{"formula": "HgInPSe (10-11) surface", "sg": "R3m", "xc": "r²SCAN+rVV10", "E_surf [J/m²]": 0.7}
{"formula": "Sn4SbTe7 (0001) surface", "sg": "P-3m1", "xc": "vdW-DF3-opt2", "E_surf [J/m²]": 0.2}